Calculated properties

Hf₂ZrSe₆ in R3̄, No. 148, freestanding sheet, 1 layer; PBE+D3(BJ); average distance from each atom to its closest neighbor: 2.677 Å; vertical distance between the top and bottom atoms: 3.176 Å; unit-cell edge length a: 6.477 Å
(100) ordered Mg₀.₂₅Zn₀.₇₅S surface in Pmn2₁, No. 31, 3.8 Å film; PBEsol; average distance from each atom to its closest neighbor: 2.256 Å; slab thickness between the outermost nuclei: 2.837 Å; shortest interatomic contact: 2.230 Å
ordered PtS₀.₅Te₀.₅ in R3m, No. 160, freestanding sheet, 3 layers; PBE+D3(BJ); average distance from each atom to its closest neighbor: 2.467 Å; vertical distance between the top and bottom atoms: 16.80 Å; average interlayer spacing: 6.436 Å
(112̄0) ordered HgS₀.₅Se₀.₅ surface in P3m1, No. 156, 8.5 Å film; PBEsol; average distance from each atom to its closest neighbor: 2.505 Å; slab thickness between the outermost nuclei: 6.990 Å; shortest interatomic contact: 2.464 Å
IrS2 in Pa-3, (001) surface, 8.5 Å film; PBEsol; average distance from each atom to its closest neighbor: 2.285 Å; slab thickness between the outermost nuclei: 7.038 Å; shortest interatomic contact: 2.234 Å
(110) rock-salt BaS surface, 11.2 Å film; PBEsol; average distance from each atom to its closest neighbor: 3.079 Å; slab thickness between the outermost nuclei: 8.772 Å; shortest interatomic contact: 3.047 Å
TaPbPCl in P3m1, No. 156, freestanding sheet, 1 layer; PBE+D3(BJ); average distance from each atom to its closest neighbor: 2.541 Å; vertical distance between the top and bottom atoms: 5.935 Å; unit-cell edge length a: 3.316 Å
PdSe2 in Pa-3, (001) surface, 9.5 Å film; PBEsol; average distance from each atom to its closest neighbor: 2.451 Å; slab thickness between the outermost nuclei: 7.707 Å; shortest interatomic contact: 2.387 Å